Calculated properties

PdNb$_{2}$Se$_{2}$S$_{4}$ (space group C2/m, monoclinic) / HSE06 / theoretical least direct gap: 0.41 eV / theoretical band gap with spin-orbit coupling: 0.11 eV / theoretical least direct gap with spin-orbit coupling: 0.41 eV